Sc2PdCu (P4/mmm), (110) surface, 9.2 Å film by DFT (r2SCAN) (remark: doubtful) → density of electronic states g(E) within roughly 0.2 eV on either side of the Fermi level 0.717 states/eV per atom
CuSbS (Pnma), (010) surface, 5.9 Å film by DFT (r2SCAN) → specific surface energy 0.39 J/m²
Pt4Ni3Al2 (C2/m), Pd substituting for Pt (next to 4 Al, 4 Ni and 4 Pt), 1 in 16 by mBEEF (remark: doubtful: it includes the strain energy of another functional's geometry) → ΔE_sub 0.19 eV
hexagonal Bi5 La3 Mg1 (#193), Mn incorporated on the Mg sublattice (Mn_{Mg}), 1 in 4 by DFT (PBEsol) → unit cell dimension a 9.679 angstrom, c-axis lattice parameter 6.491 angstrom, average of the 8 shortest interatomic distances from the doping site 2.994 angstrom, per-atom volume change ΔV/V_0 -0.782 %
hexagonal Mg3 Zr1 (#194) by AM05 → density of electronic states g(E) within roughly 0.4 eV on either side of the Fermi level 0.680 states/eV per atom
orthorhombic Al1 Au1 (#62), Ga incorporated on the Au sublattice (Ga_{Au}), 25% Ga by hybrid DFT (HSE06) (remark: doubtful: the cells may differ in a second way, such as a distortion that only some of them made, so their differences needn't come from the stated change) → density of electronic states g(E) within roughly 0.4 eV on either side of the Fermi level 0.222 states/eV per atom
monoclinic Al4 As5 In2 P1 (#8), Si incorporated on the As sublattice (Si_{As}) (site 3 of 5), 1 in 15 by hybrid DFT (HSE06) → calculated largest energy gap near the Fermi level 1.430 eV, calculated HOMO-LUMO energy gap ΔE_HL 0.000 eV
hexagonal Al1 Cd3 P2 Ti12 (#174) by DFT (r2SCAN) → density of electronic states g(E) within roughly 0.4 eV on either side of the Fermi level 1.119 states/eV per atom, alloy formation enthalpy from the P-62m parent compounds Ti6Cd2P and Ti6Al2P 6.675 meV/atom
K2SrCd2O4 (C2/m) by hybrid DFT (HSE06) → heat of formation -1.49 eV/atom
B20 CoSi, Hf incorporated on the Co sublattice (Hf_{Co}), 1 in 16 by hybrid DFT (HSE06) → calculated HOMO-LUMO energy gap ΔE_HL 0.000 eV
monoclinic As1 Na1 S2 (#9), neutral Na vacancy (V_{Na}), 32-atom cell, from the pure elements by DFT (r2SCAN) → formation energy 3.81 eV
orthorhombic As2 Sc3 Se1 (#71) by PET-OMat-S (machine-learned potential) → bulk modulus K 84 GPa